Calculated properties

With optB86b-vdW on r2SCAN geometries, we obtain for a Be-on-N substitution (Be(N)) in TaN [P-6m2] (remark: not checked against measurements; may not be converged with the cell's size) a solution energy of Be relative to bulk Be and N2 of 6.34 eV.
With PBEsol on r2SCAN geometries, we obtain for a Cd-on-Ti substitution (Cd(Ti)) in TiAl3 [I4/mmm] (remark: not checked against measurements) a dissolution energy of Cd with elemental bulk Cd and Ti as reference states of 2.65 eV.
Calculations on Cr on Nb's site in NbB2 [P6/mmm] with r2SCAN meta-GGA (remark: not checked against measurements; the ideal crystal is unstable in this method) yield a dissolution energy of Cr with elemental bulk Cr and Nb as reference states of 1.25 eV.
Calculations on an Al-on-Nb substitution (Al(Nb)) in NbSi2 [P6_222] (chemical potentials bounded by the elemental phases or spontaneous vacancy formation, competing compounds not considered) with PBEsol on r2SCAN geometries (remark: not checked against measurements) yield a solution energy of Al under Nb-rich conditions, relative to bulk Al of 3.10 eV and a solution energy of Al under Si-rich conditions, relative to bulk Al of 1.12 eV.
With RPBE on r2SCAN geometries, we obtain for a Cd-on-Nb substitution (Cd(Nb)) in NbAl3 [I4/mmm] (remark: not checked against measurements) a dissolution energy of Cd with elemental bulk Cd and Nb as reference states of 3.37 eV.
With r2SCAN meta-GGA, we obtain for H trapped at a vacancy of Hf in HfB2 [P6/mmm] (H next to 1 B, including the vacancy's formation, H taken from H2 gas, removed Hf referred to the pure element) (remark: not checked against measurements) an energy of solution ΔE_sol (ZPE not included) of 5.16 eV and a solution energy E_sol including zero-point energy of 5.26 eV.
With PBEsol on r2SCAN geometries, we obtain for Cr in an interstitial position (Cr(i)) in VN [P-6m2] (remark: not checked against measurements) a solution energy of Cr relative to bulk Cr of 8.79 eV.
With RPBE on rescaled r2SCAN geometries, we obtain for H trapped at a vacancy of Ta in Ta4N5 [I4/m] (H next to 1 N, including the vacancy's formation, H taken from H2 gas, removed Ta referred to the pure element) (remark: not checked against measurements) an energy of solution ΔE_sol (ZPE not included) of 2.11 eV and an energy of solution corrected for zero-point vibrations using r2SCAN frequencies of 2.27 eV.
With r2SCAN+rVV10, we obtain for one CO2 molecule in a-GeS2 (energetically preferred site in one glass model, centered 3.4 Å from the nearest atom of the unperturbed network, closest approach O–S at 3.19 Å) (remark: not checked against measurements; a learned potential made the glass) an energy of solution from the gas phase (negative if energetically favourable) of -0.40 eV and a vibrational zero-point contribution to the solution energy E_sol of 0.01 eV.
With PBEsol on r2SCAN geometries, we obtain for interstitial Nb in IrSi [Pnma] (remark: not checked against measurements; it pushes an atom of Ir off its site) a solution energy of Nb relative to bulk Nb of 2.42 eV.
With RPBE on rescaled r2SCAN geometries, we obtain for carbon trapped by the molybdenum vacancy in Mo3Si [Pm-3n] (C coordination: 1 Si + 5 Mo, vacancy E_f included, C ref.: CH4 with H2 evolved, Mo ref.: pure element) (remark: not checked against measurements) an energy of solution ΔE_sol (ZPE not included) of 4.76 eV and an energy of solution corrected for zero-point vibrations using r2SCAN frequencies of 4.17 eV.
Calculations on an extra Zn atom in amorphous Y2O3 (charge 0, mean over cells' lowest sites) with r2SCAN meta-GGA (remark: not checked against measurements; a learned potential made the glass; the glass settled further in some cells) yield a solution energy referenced to bulk Zn of 0.68 eV and a solution energy relative to an isolated Zn atom of -0.79 eV.